Q: What does HSE06 hybrid DFT give for Ca$_{2}$ScSbO$_{6}$ in P2$_{1}$/c?
A: The calculated band gap is 5.8 eV.

Task: estimate the r2SCAN+U result for SrNiIn2O5 in C2/m.
Answer: formation enthalpy -2.0 eV/atom

Task: estimate the r2SCAN meta-GGA result for TiTa2AgZnSn2Ge in P4.
Answer: calculated density 9.83 g cm⁻³, formation energy ΔE$_{cp}$ relative to the most competing phases 128 meV/atom, cohesive energy E$_{c}$ 4.55 eV/atom and DOS at E$_{F}$ 0.42 per eV per atom

Q: What does r2SCAN+U+rVV10 give for Sn$_{3}$VO$_{5}$ in P2$_{1}$/c?
A: The formation enthalpy is -1.8 eV/atom.

Task: estimate the DD-RSH-CAM with spin-orbit coupling result for YAl(BO$_{3}$)$_{2}$ in P6$_{3}$/m.
Answer: calculated band gap 9.6 eV

Task: estimate the r2SCAN meta-GGA result for Li$_{4}$Pt$_{9}$H$_{27}$ in P6/mmm.
Answer: calculated density 7.48 g cm⁻³, formation energy ΔE$_{cp}$ relative to the most competing phases 42 meV/atom, cohesive energy E$_{c}$ 3.17 eV/atom and DOS at E$_{F}$ 0.13 per eV per atom

Task: estimate the r2SCAN meta-GGA result for ZnGeO2 in P212121.
Answer: calculated density 4.93 g cm⁻³, formation energy ΔE$_{cp}$ relative to the most competing phases 41 meV/atom and cohesive energy E$_{c}$ 4.25 eV/atom

Q: What does r2SCAN meta-GGA give for TaAs$_{3}$ in C2/m?
A: The shear modulus is 56 GPa and the Young's modulus is 146 GPa.

Task: estimate the r2SCAN meta-GGA result for Sc$_{7}$N in Cmc2$_{1}$ (remark: the magnetic order is undecided).
Answer: maximum local moment m$_{max}$ 0.53 μB, magnetic polarization J 0.36 T, absolute DOS spin polarization at E$_{F}$ 12 % and energy of the lowest non-ferromagnetic order relative to the ferromagnetic state 3 meV per magnetic atom

Q: What does r2SCAN+rVV10 give for Ga2Sn2O3 in P-3?
A: The formation enthalpy is -1.4 eV/atom.

Task: estimate the r2SCAN+rVV10 result for SnNbO3 in Ima2.
Answer: net magnetization 0.1 Bohr magnetons per atom

Q: What does r2SCAN meta-GGA give for BaCu$_{3}$PSe$_{5}$ in P-1?
A: The calculated density is 5.18 g cm⁻³, the formation energy ΔE$_{cp}$ relative to the most competing phases is 132 meV/atom and the cohesive energy E$_{c}$ is 3.54 eV/atom.

Task: estimate the r2SCAN meta-GGA result for Co$_{3}$RhSi$_{2}$ in R-3m.
Answer: atomic volume 12 Å³/atom

Q: What does r2SCAN meta-GGA give for Li$_{3}$Nb$_{3}$Mo$_{4}$B$_{20}$ in Immm?
A: The bulk modulus K is 263 GPa.

Task: estimate the r2SCAN meta-GGA result for Ti$_{4}$VMoC$_{3}$N$_{3}$ in P6$_{3}$mc.
Answer: calculated density 6.00 g cm⁻³, formation energy ΔE$_{cp}$ relative to the most competing phases 33 meV/atom, cohesive energy E$_{c}$ 6.77 eV/atom and DOS at E$_{F}$ 0.30 per eV per atom

Q: What does r2SCAN meta-GGA give for the (001) surface plane of MoMn$_{2}$C in Pnma?
A: The E$_{surf}$ is 2.3 J m⁻².

Task: estimate the r2SCAN meta-GGA result for Fe5Ga in Cmmm.
Answer: calculated band gap 0.0 eV

Q: What does r2SCAN+rVV10 give for MgHfPt$_{2}$Sb$_{2}$ in P-4m2?
A: The calculated density is 11.01 g cm⁻³, the formation energy ΔE$_{cp}$ relative to the most competing phases is 9 meV/atom, the cohesive energy E$_{c}$ is 5.32 eV/atom and the DOS at E$_{F}$ is 0.00 per eV per atom.

Task: estimate the r2SCAN+U result for NaSr$_{5}$Ni$_{5}$O$_{15}$ in C2.
Answer: formation enthalpy -1.9 eV/atom

Task: estimate the HSE06 hybrid DFT result for Cs$_{3}$BI$_{6}$ in P3.
Answer: calculated band gap 3.8 eV

Task: estimate the r2SCAN+rVV10 result for Sc$_{2}$SiTe$_{5}$ in C2/m.
Answer: formation enthalpy -0.9 eV/atom

Task: estimate the HSE06 hybrid DFT result for LiWSbO6 in Pbcn.
Answer: calculated direct band gap 4.37 eV and calculated density 6.61 g cm⁻³

Q: What does r2SCAN+U give for Ba$_{2}$VO$_{4}$ in P2$_{1}$/c (remark: the magnetic order is undecided)?
A: The maximum local moment m$_{max}$ is 0.69 μB, the magnetic polarization J is 0.00 T and the energy of the lowest non-ferromagnetic order relative to the ferromagnetic state is 0.0 meV per magnetic atom.

Q: What does r2SCAN meta-GGA give for YMo$_{2}$N$_{5}$ in Cmm2?
A: The calculated density is 5.34 g cm⁻³, the formation energy ΔE$_{cp}$ relative to the most competing phases is 182 meV/atom, the cohesive energy E$_{c}$ is 5.60 eV/atom and the DOS at E$_{F}$ is 0.14 per eV per atom.